DFT results

Crystal, Space group, System, Method, Result
Mo3SnS5Se3, P3m1, -, r2SCAN+D3(BJ), lattice constant a 3.323 Å; lattice constant c 25.02 Å
Sn2InSbSe5, P21, "Bi substituting for Sn (2-fold site), 1 in 8", r2SCAN+rVV10, lattice constant a 4.132 Å; lattice constant b 12.81 Å; lattice constant c 9.594 Å; mean distance from the doped site to its 2 nearest neighbours 2.854 Å; change in volume per atom 0.601 %
delafossite silver indium oxide, -, "substitutional Rh impurity at the Ag site, 1/7 substitution", r2SCAN meta-GGA, lattice constant a 3.285 Å; lattice constant c 18.93 Å; mean distance from the doped site to its 2 nearest neighbours 1.964 Å; change in volume per atom -0.042 %
Ti8Si2C3N3, P-3m1, "substitutional Sn impurity at the Si site, with 25% tin", r2SCAN meta-GGA, lattice constant a 3.042 Å; lattice constant c 22.82 Å; mean distance from the doped site to its 12 nearest neighbours 2.988 Å; change in volume per atom 2.058 %
CrPtPdNi, F222, -, GGA-PBEsol, lattice constant a 5.338 Å; lattice constant b 5.343 Å; lattice constant c 7.334 Å
Pt2Ni6Ge3Si5, Pm, -, r2SCAN meta-GGA, lattice constant a 7.828 Å; lattice constant b 3.470 Å; lattice constant c 7.859 Å
Ca2RhPdN, P4/mmm, "substitutional C impurity at the N site, 1/6 substitution", r2SCAN meta-GGA, lattice constant a 4.972 Å; lattice constant c 3.760 Å; mean distance from the doped site to its 2 nearest neighbours 1.834 Å; change in volume per atom 0.735 %
CoP2O7, C2, -, r2SCAN meta-GGA, lattice constant a 6.561 Å; lattice constant b 7.787 Å; lattice constant c 4.500 Å